Computed values

rhombohedral MgRh4Zn3 (R-3m), (11-20) facet, 8.5 Å thick film
functional: GGA-PBEsol
work function: 4.71 eV